First-principles data

wurtzite-kesterite Ag$_{2}$ZnSiS$_{4}$, uniaxial strain ε = -2% along [001] by LDA → E(ε) − E(0) 1.330 meV per atom, σ$_{uniaxial}$ (tensile > 0) -1.046 GPa
Hf$_{2}$S [P6$_{3}$/mmc], +1.2% (10$\bar{1}$0) biaxial strain by MACE-MPA-0 (machine-learned potential) → E(ε) − E(0) 4.428 meV per atom, average in-plane stress (σ$_{xx}$ + σ$_{yy}$)/2 (tensile > 0) 3.003 GPa
Ge$_{7}$C [Amm2], +1.6% (001) biaxial strain by PET-MAD-S 1.6 (machine-learned potential) → E(ε) − E(0) 4.094 meV per atom, average in-plane stress (σ$_{xx}$ + σ$_{yy}$)/2 (tensile > 0) 2.026 GPa
Cs$_{2}$SrCdCl$_{6}$ [Fm$\bar{3}$m], (110) plane strained biaxially by +1.6%, remaining dimensions unchanged by PBEsol → E(ε) − E(0) 3.059 meV per atom, average in-plane stress (σ$_{xx}$ + σ$_{yy}$)/2 (tensile > 0) 0.933 GPa
In2Ga2AlAs5 [I-4m2], +1.6% biaxial strain in the (001) plane by r2SCAN → E(ε) − E(0) 3.917 meV per atom, average in-plane stress (σ$_{xx}$ + σ$_{yy}$)/2 (tensile > 0) 1.542 GPa
ScIn2N3 [P-3m1], -0.5% biaxial strain in the (0001) plane by SOGGA → E(ε) − E(0) 0.890 meV per atom, average in-plane stress (σ$_{xx}$ + σ$_{yy}$)/2 (tensile > 0) -2.162 GPa
GeSi$_{5}$ [P3m1], -2.25% (0001) biaxial strain by SCAN+rVV10 → E(ε) − E(0) 15.76 meV per atom, average in-plane stress (σ$_{xx}$ + σ$_{yy}$)/2 (tensile > 0) -5.623 GPa
SnTiO$_{3}$ [P2$_{1}$/m], (010) plane strained biaxially by +2.4%, remaining dimensions unchanged by r2SCAN+rVV10 → E(ε) − E(0) 4.504 meV per atom, average in-plane stress (σ$_{xx}$ + σ$_{yy}$)/2 (tensile > 0) 1.968 GPa
PtSeSO8 [Cm], +0.8% biaxial strain in the (010) plane by PET-OMat-S+D3(BJ) (machine-learned potential) → E(ε) − E(0) 0.251 meV per atom, average in-plane stress (σ$_{xx}$ + σ$_{yy}$)/2 (tensile > 0) 0.332 GPa
Mg$_{2}$SiO$_{4}$ [P$\bar{3}$m1], +3.6% [11$\bar{2}$0] uniaxial strain, lateral dimensions fixed by vdW-DF2 → E(ε) − E(0) 6.087 meV per atom, σ$_{uniaxial}$ (tensile > 0) 4.934 GPa
Mg3ZnO4 [Pmmm], -2.4% biaxial strain in the (001) plane by vdW-DF2 → E(ε) − E(0) 12.53 meV per atom, average in-plane stress (σ$_{xx}$ + σ$_{yy}$)/2 (tensile > 0) -8.406 GPa
Ga2Al2As3Sb [C2], -1% biaxial strain in the (001) plane by GFN1-xTB (tight binding) → E(ε) − E(0) 1.296 meV per atom, average in-plane stress (σ$_{xx}$ + σ$_{yy}$)/2 (tensile > 0) -0.867 GPa
ordered Sn$_{0.2}$Ge$_{0.8}$S$_{0.2}$Se$_{0.8}$ [R3m], -3% [0001] uniaxial strain, lateral dimensions fixed by LDA (remark: doubtful: it relaxed to a cell whose proportions differ from the given one's by over 8%) → E(ε) − E(0) 4.776 meV per atom, σ$_{uniaxial}$ (tensile > 0) -2.380 GPa
LaAuSn [P63mc], +1% biaxial strain in the (0001) plane by PBEsol → E(ε) − E(0) 2.411 meV per atom, average in-plane stress (σ$_{xx}$ + σ$_{yy}$)/2 (tensile > 0) 1.527 GPa
ordered MoS$_{0.5}$SeTe$_{0.5}$ [Pm], (001) plane strained biaxially by +2%, remaining dimensions unchanged by r2SCAN+D3(BJ) → E(ε) − E(0) 11.20 meV per atom, average in-plane stress (σ$_{xx}$ + σ$_{yy}$)/2 (tensile > 0) 4.085 GPa
NiAs-type MgSe [P6$_{3}$/mmc], +2% (0001) biaxial strain by vdW-DF-C09 → E(ε) − E(0) 7.142 meV per atom, average in-plane stress (σ$_{xx}$ + σ$_{yy}$)/2 (tensile > 0) 2.712 GPa
NaGaAs [C2/m], -3% (001) biaxial strain by PBEsol → E(ε) − E(0) 9.958 meV per atom, average in-plane stress (σ$_{xx}$ + σ$_{yy}$)/2 (tensile > 0) -2.423 GPa
MgAl$_{2}$Se$_{4}$ [I$\bar{4}$2m], +1.5% (001) biaxial strain by r2SCAN+D3(BJ) → E(ε) − E(0) 2.921 meV per atom, average in-plane stress (σ$_{xx}$ + σ$_{yy}$)/2 (tensile > 0) 1.234 GPa
MgZnS2 [P-4m2], +2% biaxial strain in the (001) plane, other dimensions held by PET-OMat-S (machine-learned potential) → E(ε) − E(0) 6.843 meV per atom, average in-plane stress (σ$_{xx}$ + σ$_{yy}$)/2 (tensile > 0) 2.440 GPa
ordered In$_{0.2}$Ga$_{0.6}$Al$_{0.2}$Sb [R3m], +2% (0001) biaxial strain by r2SCAN → E(ε) − E(0) 8.117 meV per atom, average in-plane stress (σ$_{xx}$ + σ$_{yy}$)/2 (tensile > 0) 2.068 GPa
MoPtAl$_{2}$ [P4/mmm], -3% (001) biaxial strain by PET-MAD-S 1.6 (machine-learned potential) → E(ε) − E(0) 28.85 meV per atom, average in-plane stress (σ$_{xx}$ + σ$_{yy}$)/2 (tensile > 0) -11.68 GPa
Li$_{2}$NaTaS$_{4}$ [P$\bar{4}$2m], +1.5% (001) biaxial strain by r2SCAN → E(ε) − E(0) 1.305 meV per atom, average in-plane stress (σ$_{xx}$ + σ$_{yy}$)/2 (tensile > 0) 0.426 GPa
MgZnO2 [I41/amd], -2.4% uniaxial strain along [001] by PBEsol → E(ε) − E(0) 3.483 meV per atom, σ$_{uniaxial}$ (tensile > 0) -4.904 GPa
KSbS$_{2}$ [C2/c], +1.5% [010] uniaxial strain, lateral dimensions fixed by PBEsol → E(ε) − E(0) 0.358 meV per atom, σ$_{uniaxial}$ (tensile > 0) 0.264 GPa